DFT results

trigonal Cs<sub>4</sub>BiO<sub>3</sub>I in P3m1, trigonal was studied in r2SCANh, where its enthalpy of formation equals -1.53 eV atom⁻¹. Li6B7C5 in P-62m was studied in DFT-PBE, where its bulk modulus K equals 140 GPa.